{"formula": "clean monoclinic HfO2(001) surface", "case": "O atom (bonded to Ru, and to 2 Hf of the surface; one of 2 alike) of intact adsorbed RuO4, coverage 0.95 per nm²", "xc": "r2SCAN on r2SCAN+rVV10 geometries", "remark": "the surface is metastable, as it has a lower form; a bond of the surface opens", "ground-state Bader charge of O [e]": -1.03, "O Bader charge (core-hole state, incl. hole charge) [e]": -0.68, "adsorbate's uptake of Bader electrons in response to core ionisation (overstates the charge transfer)": 0.43, "full span of initial-state O 1s XPS shifts within the set of like atoms (highest − lowest) [eV]": 0.10}
{"formula": "β-Si3N4(0001) with 6.0 Si-H and 6.0 NH per nm²", "case": "O atom (bonded to Si of the surface; accepting an H bond from N) of reacted O3 (split into OH (with H from the slab, on Si), O (on Si) and O (on N)), coverage 0.67 per nm²", "xc": "r2SCAN on r2SCAN+rVV10 geometries", "remark": "other products may be lower; less sure, as electrons probably drifted into a level that the hole pulls down", "O Bader charge (core-hole state, incl. hole charge) [e]": -0.80, "adsorbate's uptake of Bader electrons in response to core ionisation (overstates the charge transfer)": 0.56}